Computed values

| compound | space group | system | theory | density of states within about 0.2 eV of the Fermi energy [states/eV per atom] | E_strained − E_unstrained [meV atom⁻¹] | mean in-plane stress σ∥ (positive = tensile) [GPa] |
|---|---|---|---|---|---|---|
| LaHg3Al | I4mm, tetragonal | +0.5% isotropic strain within the (001) plane | LDA | 0.395 | 0.286 | 0.453 |